At the transition-state theory on r2SCAN+rVV10 level, the reaction Ru(tmm)(CO)3 → Ru(tmm)(CO)2* + CO (Ru(tmm)(CO)3 = tricarbonyl(trimethylenemethane)ruthenium) at a full inhibitor layer of methanesulfonic acid (bound by MeSO3H + OH* → CH3SO3* + H2O; 0.7 per nm²) on methylated amorphous SiO2 with 2.8 × 10¹⁴ Si-CH3/cm² and 1.4 × 10¹⁴ OH/cm² (SiOCH model) (1.45 nm² supercell, gas pressure 10 Pa) (remark: not checked against measurements; one patch of a glass that a learned potential made; the slab may have a lower form; with estimated vibrations) shows a log10 of the rate constant of desorption of the gaseous product in s⁻¹ (250 °C) of 12.2 and a log10 of the reaction probability per collision (250 °C) of -18.3.